crystal	system	functional	remark	result
wurtzite AlN with 8.33% Sb on the cation sublattice	fully relaxed, single Al$_{44}$Sb$_{4}$N$_{48}$ SQS, single domain	DFT-LDA	not checked against measurements	elastic constant C11 344 GPa; elastic constant C12 140 GPa; elastic constant C13 105 GPa; elastic constant C33 341 GPa; elastic constant C44 89 GPa
Zr-doped wurtzite Al$_{0.75}$Sc$_{0.25}$N with Zr on 12.5% of cation sites and charge-compensating vacancies on 4.17% of cation sites	fully relaxed, single Al$_{28}$Sc$_{12}$Zr$_{6}$N$_{48}$ SQS, single domain	r²SCAN	not checked against measurements	elastic constant C11 280 GPa; elastic constant C12 155 GPa; elastic constant C13 121 GPa; elastic constant C33 198 GPa; elastic constant C44 108 GPa
wurtzite Al$_{0.75}$Sc$_{0.25}$N with 4.17% B on the cation sublattice	fully relaxed, single Al$_{34}$Sc$_{12}$B$_{2}$N$_{48}$ SQS, single domain	HSE	not checked against measurements	elastic constant C11 336 GPa; elastic constant C12 152 GPa; elastic constant C13 133 GPa; elastic constant C33 248 GPa; elastic constant C44 110 GPa
wz-GaN:Ca,Si with 8.33% Ca and 8.33% Si as percentages of all cation sites	fully relaxed, single Ga$_{40}$Ca$_{4}$Si$_{4}$N$_{48}$ SQS, single domain	r²SCAN	not checked against measurements	elastic constant C11 317 GPa; elastic constant C12 123 GPa; elastic constant C13 102 GPa; elastic constant C33 339 GPa; elastic constant C44 84 GPa
wurtzite AlN with Be on 8.33% of the cation sites and Sn on 8.33% of the cation sites	stress-free, one quasi-random Al40Be4Sn4N48 cell, single domain	GGA-PBEsol	not checked against measurements	elastic constant C11 356 GPa; elastic constant C12 129 GPa; elastic constant C13 106 GPa; elastic constant C33 328 GPa; elastic constant C44 103 GPa
wurtzite-phase AlN in which 2.08% vacancies on the cation sublattice are compensated by 2.08% vacancies on the nitrogen sublattice	fully relaxed Al$_{47}$N$_{47}$ supercell, single-domain	r²SCAN	-	elastic constant C11 371 GPa; elastic constant C12 132 GPa; elastic constant C13 100 GPa; elastic constant C33 342 GPa; elastic constant C44 113 GPa
wurtzite ZnO with Na on 4.17% of the cation sites and In on 4.17% of the cation sites	stress-free, one quasi-random Zn44Na2In2O48 cell, single domain	GGA-PBEsol	not checked against measurements	elastic constant C11 191 GPa; elastic constant C12 117 GPa; elastic constant C13 104 GPa; elastic constant C33 194 GPa; elastic constant C44 34 GPa
wurtzite Al0.75Sc0.25N with Zr on 6.25% of the cation sites and compensating vacancies on 2.08% of the cation sites	(0001) film at -3% biaxial strain, one quasi-random Al32Sc12Zr3N48 cell, single domain	r²SCAN	not checked against measurements	elastic constant C11 327 GPa; elastic constant C12 175 GPa; elastic constant C13 131 GPa; elastic constant C33 271 GPa; elastic constant C44 84 GPa
Ce-substituted Pca2₁ HfO$_{2}$, 18.8% of cation sites	fully relaxed, one Hf$_{26}$Ce$_{6}$O$_{64}$ special quasirandom structure (SQS), single-domain, x_1 along the long axis and x_3 along P, with P referenced to fluorite	DFT-LDA	not checked against measurements	elastic constant C11 381 GPa; elastic constant C22 405 GPa; elastic constant C33 394 GPa; elastic constant C23 153 GPa; elastic constant C13 141 GPa; elastic constant C12 167 GPa
polar orthorhombic (Pca21) ZrO2 with Mg on 3.12% of the cation sites and compensating vacancies on 1.56% of the O sites	(001) film at -1% biaxial strain, one quasi-random Zr31MgO63 cell, single domain, axis 1 the long one and 3 along the polarization as counted from fluorite	r2SCAN+rVV10	not checked against measurements	elastic constant C11 395 GPa; elastic constant C22 382 GPa; elastic constant C33 390 GPa; elastic constant C23 135 GPa; elastic constant C13 122 GPa; elastic constant C12 168 GPa
polar orthorhombic (Pca21) Hf0.5Zr0.5O2 with Ti on 12.5% of the cation sites	(001) film at 0% biaxial strain, one quasi-random Hf14Zr14Ti4O64 cell, single domain, axis 1 the long one and 3 along the polarization as counted from fluorite	r2SCAN+rVV10	not checked against measurements	elastic constant C11 295 GPa; elastic constant C22 379 GPa; elastic constant C33 369 GPa; elastic constant C23 110 GPa; elastic constant C13 65 GPa; elastic constant C12 103 GPa
HfO$_{2}$ (polar orthorhombic, No. 29) doped with Sc and Ta on 3.12% and 3.12% of the cation sites respectively	fully relaxed, one Hf$_{30}$ScTaO$_{64}$ special quasirandom structure (SQS), single-domain, x_1 along the long axis and x_3 along P, with P referenced to fluorite	GGA-PBEsol	not checked against measurements	elastic constant C11 389 GPa; elastic constant C22 397 GPa; elastic constant C33 388 GPa; elastic constant C23 130 GPa; elastic constant C13 117 GPa; elastic constant C12 151 GPa
polar orthorhombic (Pca21) HfO2	(101) film at +2% biaxial strain, single domain, axis 1 the long one and 3 along the polarization as counted from fluorite	r2SCAN+rVV10	not checked against measurements	elastic constant C11 343 GPa; elastic constant C22 413 GPa; elastic constant C33 396 GPa; elastic constant C23 121 GPa; elastic constant C13 93 GPa; elastic constant C12 116 GPa
Sc-substituted polar orthorhombic HfO$_{2}$ with Sc on 6.25% of cation sites and 1.56% of the O sites vacant to compensate it	biaxially strained (+3%) (001) film, one Hf$_{30}$Sc$_{2}$O$_{63}$ special quasi-random supercell, monodomain state, direction 1 the long axis and direction 3 the polar axis, with P measured from fluorite	r2SCAN+rVV10	not checked against measurements	elastic constant C11 161 GPa; elastic constant C22 348 GPa; elastic constant C33 343 GPa; elastic constant C23 97 GPa; elastic constant C13 41 GPa; elastic constant C12 29 GPa
ZrO$_{2}$ (polar orthorhombic, No. 29) doped with Y on 12.5% of cation sites and F on 6.25% of anion sites	fully relaxed, one Zr$_{28}$Y$_{4}$O$_{60}$F$_{4}$ special quasirandom structure (SQS), single-domain, x_1 along the long axis and x_3 along P, with P referenced to fluorite	r²SCAN	not checked against measurements	elastic constant C11 340 GPa; elastic constant C22 365 GPa; elastic constant C33 362 GPa; elastic constant C23 126 GPa; elastic constant C13 104 GPa; elastic constant C12 133 GPa
Ti-doped wurtzite Al$_{0.75}$Sc$_{0.25}$N with Ti on 12.5% of cation sites and charge-compensating vacancies on 4.17% of cation sites	fully relaxed, single Al$_{28}$Sc$_{12}$Ti$_{6}$N$_{48}$ SQS, single domain	GGA-PBEsol	not checked against measurements	elastic constant C11 282 GPa; elastic constant C12 162 GPa; elastic constant C13 131 GPa; elastic constant C33 123 GPa; elastic constant C44 112 GPa